Simulation summary

With DFT (PBE), we obtain for Rb2HfCl6 (space group Fm-3m) (on the lattice of Cs2HfCl6) (remark: without LO-TO splitting) a highest phonon wavenumber at q = 0 (without LO–TO splitting) of 315 cm^-1.
Calculations on Cd8S3Se3Te2 (space group P4mm) with rev-vdW-DF2 yield a D(E) averaged from about 0.4 eV below to about 0.4 eV above E_F of 0.182 states/eV per atom.